{"compound": "Ca₂(O₂)Cl₂", "space_group": "C2/m", "method": "optB86b-vdW", "formation energy from the elements [eV atom⁻¹]": -2.4}
{"compound": "LaTh₃N₅", "space_group": "R3m", "method": "DFT-r2SCAN", "formation energy from the elements [eV atom⁻¹]": -1.8}
{"compound": "YTcSi", "space_group": "P4/nmm", "method": "DFT-r2SCAN", "formation energy from the elements [eV atom⁻¹]": -0.6}
{"compound": "La₈Ni₄Zn₂Sn₂H", "space_group": "I4̄2m", "system": "no spin", "method": "DFT-r2SCAN", "formation energy from the elements [eV atom⁻¹]": -0.4}
{"compound": "CsLiO", "space_group": "P4/nmm", "method": "HSE06+D3", "formation energy from the elements [eV atom⁻¹]": -1.6}
{"compound": "ordered Sr₂NI₀.₅Cl₀.₅", "space_group": "R3̄m", "method": "r²SCAN+rVV10", "formation energy from the elements [eV atom⁻¹]": -1.5}
{"compound": "Sr₆Sb₂O₁₁", "space_group": "P1", "method": "DFT-r2SCAN", "formation energy from the elements [eV atom⁻¹]": -2.6}
{"compound": "LiPdTe", "space_group": "F-43m", "method": "r²SCAN+rVV10", "formation energy from the elements [eV atom⁻¹]": -0.7}
{"compound": "ThPd₂", "space_group": "I4/mmm", "method": "DFT-r2SCAN", "formation energy from the elements [eV atom⁻¹]": -0.9}
{"compound": "Mg3Al2O6", "space_group": "C2/m", "method": "DFT-r2SCAN", "formation energy from the elements [eV atom⁻¹]": -3.0}
{"compound": "ZnIn₂Te₂O₁₀", "space_group": "P4̄2₁m", "method": "HSE06+D3", "formation energy from the elements [eV atom⁻¹]": -1.3}
{"compound": "ErAuIn", "space_group": "P-62m", "method": "DFT-r2SCAN", "formation energy from the elements [eV atom⁻¹]": -0.9}
{"compound": "ReMn₃Os₂", "space_group": "P4/mmm", "method": "DFT-r2SCAN", "formation energy from the elements [eV atom⁻¹]": 0.0}
{"compound": "A15 Nb₃Rh", "method": "DFT-PBE", "formation energy from the elements [eV atom⁻¹]": -0.3}
{"compound": "Zr3Tc2Ga3B", "space_group": "P63/mcm", "method": "DFT-r2SCAN", "formation energy from the elements [eV atom⁻¹]": -0.6}
{"compound": "Th2Ni7RhP", "space_group": "Amm2", "method": "DFT-r2SCAN", "formation energy from the elements [eV atom⁻¹]": -0.6}
{"compound": "CaPdSb", "space_group": "F-43m", "method": "DFT-r2SCAN", "formation energy from the elements [eV atom⁻¹]": -0.9}
{"compound": "CsBi₂F₇", "space_group": "C2/c", "method": "DFT-r2SCAN", "formation energy from the elements [eV atom⁻¹]": -2.7}
{"compound": "AuVS₂", "space_group": "P6̄m2", "method": "DFT-PBE", "formation energy from the elements [eV atom⁻¹]": -0.7}
{"compound": "Ti₂IrAu₂", "space_group": "I4/mmm", "system": "no spin", "method": "r²SCAN+rVV10", "formation energy from the elements [eV atom⁻¹]": -0.6}
{"compound": "Ni₃₁Ge₆Si₆", "space_group": "P321", "method": "DFT-PBEsol", "formation energy from the elements [eV atom⁻¹]": -0.4}
{"compound": "Nd₄PO₄I", "space_group": "Cmcm", "method": "DFT-r2SCAN", "formation energy from the elements [eV atom⁻¹]": -3.0}
{"compound": "CsRu2P2", "space_group": "I4/mmm", "method": "DFT-PBE", "formation energy from the elements [eV atom⁻¹]": -0.6}
{"compound": "RhPdAs", "space_group": "Pnma", "system": "no spin", "method": "r²SCAN+rVV10", "formation energy from the elements [eV atom⁻¹]": -0.4}